Computed values

formula & case & theory & remark & reacting Ru-O distance at the transition state [Å] & reacting Ru-C distance at the transition state [Å] \\
\hline
bare Ru(0001) & reaction [C5H7O2]* + Ru(chd)(CO)3 → [C5H7O2]Ru(chd)(CO)2* + CO (Ru(chd)(CO)3 = tricarbonyl(1,3-cyclohexadiene)ruthenium) at a full inhibitor layer of acetylacetone (enol) (bound by Hacac → C5H7O2* + ½ H2; 2.5 per nm²), less one molecule per cell,, 1.57 nm² cell & r2SCAN+rVV10 & an unconfirmed saddle & 3.18 & 2.65 \\
hydroxylated monoclinic ZrO$_{2}$ ($\bar{1}$11) surface with a bridging OH density of 4.5 nm⁻² & reaction Ru(tmm)(CO)3 → Ru(tmm)(CO)2* + CO (Ru(tmm)(CO)3 = tricarbonyl(trimethylenemethane)ruthenium) at a full inhibitor layer of aniline (bound by aniline + OH* → C6H6N* + H2O; 2.3 per nm²), supercell area of 1.33 nm² & r2SCAN+rVV10 & - & 2.91 & 2.47 \\